Task: estimate the HISS result for the vacancy-W pair (VHf–WHf) in baddeleyite-type hafnium oxide (spin-polarized, total moment 0 μB at charge state 0 and 1 μB at charge state -1) (remark: one charge is never the lowest (negative U); such values missed their lab check).
Answer: vertical PL energy, conduction band electron captured by the defect at q = 0 1.47 eV

Task: estimate the G0W0@ωB97X-D3(BJ)//ωB97X-D3(BJ) result for gaseous GaMe3(NMe3) (name: trimethyl(trimethylamine)gallium).
Answer: electron binding energy of occupied level 1, numbered downward from the highest with degenerate levels taken together 9.0 eV

Q: What does rev-vdW-DF2 give for the reaction cyclo[CH(SiH2)CHCHCHCH]* → (Cp)* + SiH2* on Si-terminated HfSi(210) (axes b < c < a) (remark: this method missed its lab check)?
A: The activation energy from the adsorbed reactant is 0.37 eV.

Q: What does r2SCAN+rVV10 give for the band of the symmetric C-H stretch of CH2 bonded to two C (one mode per cell) at the reacting site after the step Ru(chd)(CO)3 → Ru(chd)(CO)2* + CO (chd = 1,3-cyclohexadiene) on hydroxylated α-Al$_2$O$_3$(0001) (15.3 bridging OH/nm²) (1.4 nm² surface cell) (remark: the product may have lower forms)?
A: The bond length averaged over the stretching bonds is 1.098 angstrom and the longitudinal Cartesian force constant between the bonded atoms is 28.4 eV/Å².

Task: estimate the ωB97X-D3(BJ) result for the product adduct of the vapor-phase abstraction step RhCl3 + GeH3 → RhCl2 + GeH3Cl (doublet state) (remark: a ground state's spin is unsure).
Answer: entropy change from the isolated reactants at 298 K and 1 bar -152.6 J/(mol K)

Task: estimate the ωB97X-D3(BJ) result for gaseous Pt(MeCp)Me2(NH2)⁻ (doublet, rearranged, anion of: amidodimethyl(methylcyclopentadienyl)platinum).
Answer: shortest Pt–C distance 2.063 angstrom and distance between Pt and N 1.942 angstrom

Q: What does harmonic transition-state theory on optB88-vdW//rev-vdW-DF2 give for the reaction Ni(acac)2* → Ni(acac)* + acac* on Al/Ni-terminated NiAl(110) precovered with 4.9 C2H5 per nm² (1.64 nm² cell, acac: acetylacetonate) (remark: the same calculation in rev-vdW-DF2 missed its lab check on clean surfaces' barriers; the layer rearranges into a higher form than its reference, and a lower one may exist; getting through the layer probably has a higher barrier; DFT didn't follow the whole path; may be too fast, as any rise to the separated fragments isn't counted)?
A: The log10(k$_f$/s⁻¹) at 200 °C is 9.3, the log10(k$_f$/s⁻¹) at 300 °C is 9.7, the log10(k$_f$/s⁻¹) at 400 °C is 10.1 and the base-10 logarithm of the reaction probability per incident gas molecule at 300 °C, if not blocked by the layer is -0.1.

Task: estimate the rev-vdW-DF2 result for an ordered monolayer of the phosphonic acid C6H7O3P (R-PO(OH)2 → RPO3* + H2, R = phenyl) on bare Ir(111) substrate (3.93 molecules per square nanometre, with 2 in the computational cell) (remark: not checked against measurements; a thicker slab probably binds a little more strongly).
Answer: energy change per molecule on reaction of the gas with the uncoated surface (negative if energy is released) -1.22 eV and areal reaction energy ΔE/A (uncoated surface and gas as reference, ΔE < 0 favorable) -4.8 eV/nm²

Task: estimate the RPBE//rev-vdW-DF2 result for the dissociation of adsorbed SiH$_3$N(CH$_3$)$_2$ into adsorbed SiH$_2$N(CH$_3$)$_2$ and H on Br-covered, Si-terminated tetragonal WSi$_2$(112) (6.4 Br nm⁻²) (supercell area of 1.24 nm²) (remark: the surface itself rearranges; the layer has a lower arrangement that the search missed; the layer rearranges into a higher form than its reference, and a lower one may exist; DFT didn't follow the whole path; the reactant is unbound in this method, so this means little).
Answer: activation energy from the adsorbed reactant 2.35 eV

Q: What does LDA on r2SCAN+rVV10 geometries give for a shorted capacitor of polar (Pca21) Hf0.5Zr0.5O2 (001) on Ti-ended TiN(111) and under Au(111) (8 cation planes thick, ordered alloy, rock-salt TiN and fcc Au strained to fit the film, abrupt single-domain model, polarization counted from cubic fluorite, polarized toward the top interface) (remark: the same calculation in HSE06 missed its lab check; an electrode reconstructed)?
A: The Φ$_n$ (P pointing away from the interface) is 1.03 eV, the Schottky barrier for electrons Φ$_{Bn}$ (P toward the contact) is 3.06 eV, the hole injection barrier at the electrode from which the polarization points away is 3.05 eV and the hole injection barrier at the electrode to which the polarization points is 1.03 eV.

Q: What does r2SCAN + one-dimensional multiphonon theory with HSE06 coupling give for a F dopant on an O site (FO) in HZO (Pc) (O site, CN = 1 Hf + 2 Zr, ⟨d⟩ = 2.11 Å, M = 1 μB (q = 0) and 0 μB (q = -1)) (remark: one charge would lose its carrier to a band; the carrier changes its orbital on the way; from an extrapolated curve; such values missed their lab check badly, and real capture can be far faster)?
A: The direct nonradiative multiphonon electron capture cross section at T = 300 K, initial charge state 0 is 6.6e-20 cm².

Task: estimate the ωB97M-V//ωB97X-D3(BJ) result for the gas-phase dissociation Cr(CO)4(NMe3) → Cr(CO)3(NMe3) + CO (remark: not checked against measurements).
Answer: bond dissociation energy (BDE) at 0 K 1.30 eV

Task: estimate the r2SCAN on HSE06 geometries result for the Ta-Si pair (TaZr–SiZr) in m-zirconia (spin-1/2 center with charge 0 and roughly C1 symmetry) (remark: this charge is never the stable one).
Answer: total spin-up minus spin-down population of the O atoms 0.33 electrons, total spin-up minus spin-down population of the Si atoms 0.61 electrons, total spin-up minus spin-down population of the Ta atoms 0.01 electrons and total spin-up minus spin-down population of the Zr atoms 0.05 electrons

Q: What does HSE06 ΔSCF on r2SCAN+rVV10 geometries give for an F atom (bonded to Si; one of 2 alike) of intact adsorbed SiF2 on silicon (100) surface (2×1) whose dimers each carry one hydrogen atom and one OH group, with all the groups on the same side of the row (adsorption density 0.85 nm⁻²) (remark: not checked against measurements; the surface is metastable, as it has a lower form; at best metastable, as a reacted form is lower)?
A: The F 1s binding energy minus that of F bonded to Si in gaseous SiF$_2$ is -3.38 eV.

Task: estimate the optB88-vdW//rev-vdW-DF2 result for the reaction CH3CHNCH3* → CH3CNCH3* + H* on Al/Cu-terminated θ-CuAl2(101) (remark: the same calculation in rev-vdW-DF2 missed its lab check).
Answer: activation energy from the adsorbed reactant 0.94 eV and E$_{TS}$ − E(gas-phase reactant) -0.50 eV

Task: estimate the harmonic transition-state theory on RPBE//rev-vdW-DF2 result for the breakup of surface-bound (CH3)2NNH2 into adsorbed N(CH3)2 and NH2 fragments on the (0001) face of ruthenium already carrying 4.9 C2H5 per square nanometer (surface cell area 1.02 nm²) (remark: the layer has a lower arrangement that the search missed; the barrier may be too high, as the path starts above the reactants' lowest state; the search may have missed a lower arrangement of the layer; any barrier to entering the layer is left out; may be too fast, as any rise to the separated fragments isn't counted).
Answer: base-10 logarithm of the reaction probability per incident gas molecule at 300 °C, if not blocked by the layer -19.6

Q: What does HSE06-D3(BJ) on r2SCAN+rVV10 geometries give for one N2 molecule on free-standing monolayer 1H-WS2 with two S vacancies, one in each face and as close as they can be (in its physisorption well) (remark: the molecule can also react with the sheet)?
A: The computed Γ-point energy gap E$_g$ in a supercell with 79 sheet atoms is 1.82 eV.

Task: estimate the PBE0-D3(BJ)/SMD//B3LYP-D4 result for Si–Ge bond cleavage in Si(GeH$_3$)(SiH$_3$)(OH)-GeH$_3$ (a cluster model of SiGe) by HF$_2$⁻ in aqueous solution (microsolvated by 3 extra waters, 1 mol/L etchant, associative route) (remark: this method missed its lab check).
Answer: Gibbs free energy of the reactant complex relative to the separated reactants at 25 °C 17.2 kJ mol⁻¹, ΔG‡(TS1) relative to separated reactants (Si–F formation + 2 H transfers, 25 °C) 60.8 kJ mol⁻¹, free energy of intermediate 1 (adduct) at 25 °C with respect to the separated reactants 42.0 kJ mol⁻¹, ΔG(separated reactants → Int2) at 25 °C, with the bond cleaved and a new substituent on the central atom 49.3 kJ mol⁻¹ and Gibbs free energy change from the separated reactants to the product complex at 25 °C -47.7 kJ mol⁻¹

Task: estimate the r2SCAN meta-GGA result for the Ti-F pair (TiMg–FO) in magnesium oxide (lowest formation energy configuration for each q) (remark: not checked against measurements).
Answer: trap level E$_t$ − E$_v$ (0/+1) 5.32 eV, dε(+1/0)/dP, referenced to the VBM 18 meV/GPa and pressure coefficient of E$_C$ − ε(+1/0) 43 meV/GPa

Q: What does binary-encounter-Bethe (BEB) theory on G0W0 levels//ωB97X-D3(BJ) give for gaseous MoCp2(OMe)2 (name: bis(cyclopentadienyl)dimethoxomolybdenum) (remark: not checked against measurements)?
A: The total electron-impact ionization cross section at 8 eV is 0.506 Å², the total electron-impact ionization cross section at 10 eV is 1.92 Å², the total electron-impact ionization cross section at 12 eV is 4.31 Å², the total electron-impact ionization cross section at 15 eV is 8.78 Å², the total electron-impact ionization cross section at 20 eV is 17.5 Å² and the total electron-impact ionization cross section at 30 eV is 30.0 Å².

Q: What does ωB97X-D3(BJ) give for the gas-phase protonolysis TS for In(CH$_3$)$_3$ + CH$_3$C(O)OH → In(CH$_3$C(O)O)(CH$_3$)$_2$ + CH$_4$ (S = 0 pathway)?
A: The bond-breaking In···C distance is 2.35 angstrom, the In–C Mayer BO (bond being broken) is 0.56, the bond-breaking H···O distance is 1.20 angstrom, the H–O Mayer BO (bond being broken) is 0.50, the length of the developing indium–oxygen bond is 2.22 angstrom and the Mayer bond order (MBO) of the In–O bond being formed is 0.41.

Q: What does r2SCAN + harmonic transition-state theory give for dangling bond on a germanium atom with two Ge and one O nearest neighbors, in the vicinity of the GeO$_2$/Ge(001) interface (0.9 Å into the Ge from interface 1, total charge 0, reaction: Ge-H + NH3 → Ge-NH2 + H2) (remark: one path at one site in one model; the bonds that change differ from those named; an end point may not be fully relaxed; may include a change elsewhere in the stack; more than one step, with one saddle converged; only H's modes are counted; no tunnelling; not checked against measurements)?
A: The H/D KIE for the reverse step at 125 °C is 2.7 and the H/D KIE for the reverse step at 400 °C is 2.3.

Q: What does PBEsol on r2SCAN geometries give for an Y dopant on an Al site (YAl) in rhodium aluminide (Pm-3m) (chemical potentials bounded by the elemental phases or spontaneous vacancy formation, competing compounds not considered) (remark: not checked against measurements)?
A: The Y impurity formation energy in the Rh-rich limit, referenced to bulk Y is -0.67 eV and the Y impurity formation energy in the Al-rich limit, referenced to bulk Y is 1.27 eV.

Q: What does DD-r2SCAN give for the vacancy-Cu pair (VZn–CuZn) in zinc oxide (spin-polarized, total moment 4 μB at charge state +1 and 3 μB at charge state 0) (remark: the spin is unsure)?
A: The trap level E$_t$ − E$_v$ (0/+1) is 0.90 eV and the trap depth E$_c$ − E$_t$ (0/+1) is 2.45 eV.